DFT results

formula	space group	case	theory	remark	result	experiment
Hg2Cd2SeTe3	Pm, monoclinic	-	SCAN	-	theoretical band gap 0.0 eV	-
Ge3Si2C	P3m1, trigonal	-	DFT (PBE)	-	volume 19 Å³ per atom	-
cubic perovskite cesium cadmium fluoride	Pm-3m, cubic	-2% uniaxial deformation along [110]	PET-MAD-S 1.6+D3(BJ) (machine-learned potential)	-	volume 18 Å³ per atom	-
Pb6SSe2Te3	C2, monoclinic	-	PET-OMAD-S (machine-learned potential)	-	formation energy -0.4 eV per atom	-
Mg2C2O3Se3	C2	-	RPBE	doubtful	electron effective mass 2.57 electron masses	-
TaAs (tantalum arsenide)	I41md, tetragonal	-	MACE-MPA-0 (machine-learned potential)	-	elastic constant C44 137.6 GPa	-
Sn2Ge3SiN8	Cm, monoclinic	(001) in-plane biaxial strain of +1.5%, no out-of-plane cell relaxation	DFT (PBEsol)	-	energy relative to the unstrained cell 7.865 meV/atom; mean in-plane stress, positive in tension 7.603 GPa	-
AlGa3O6	Cm, monoclinic	-	CHGNet 0.3.0 (machine-learned potential)	-	volume 11 Å³ per atom	-
Sn2In4Au3	P-3m1, trigonal	P-3m1 ordering, 67% unlike pairs	PET-OMat-S (machine-learned potential)	-	volume 25 Å³ per atom	-
SnGeSi4N8	Pm, monoclinic	-2.4% uniaxial deformation along [100]	DFT (PBE)	-	lattice constant a 7.696 Å; lattice constant b 3.043 Å; lattice constant c 7.972 Å; density 4.203 g/cm³; mean distance to the nearest neighbour 1.767 Å; shortest distance from Sn to its first shell of neighbours 1.960 Å	-
rhombohedral lanthanum ferrite	R-3c, rhombohedral	-	DFT (PBE)	-	magnetic moment 0.7 μB per atom	LaFeO3 (orthorhombic perovskite, Pnma): saturation moment per atom = 0.0088 μB (single crystal, in a saturating field, weak ferromagnetic moment of canted antiferromagnet, bulk)
WVSe4	P-6m2	-1.5% uniaxial strain along [1-100]	PBE+D3(BJ)	-	mean transverse strain 0.293 %	-
4H-SiC	P63mc	at 9 GPa	GW (G0W0@PBE)	-	theoretical smallest direct gap 4.370 eV	SiC (cubic, F-43m) at ambient pressure: smallest direct gap = 6.0 eV (300 K)
ScAlO3	R3c	-	DFT (PBEsol)	doubtful: it includes the strain energy of another functional's geometry	formation energy -3.3 eV per atom	-
PdPtSi	Amm2, orthorhombic	(001) in-plane biaxial strain of +1.6%, no out-of-plane cell relaxation	PET-MAD-S 1.6 (machine-learned potential)	-	energy relative to the unstrained cell 8.567 meV/atom; mean in-plane stress, positive in tension 5.699 GPa	-
Pt3PdSiGe3	Pm, monoclinic	-	SevenNet-0 (machine-learned potential)	-	formation energy -0.5 eV per atom	-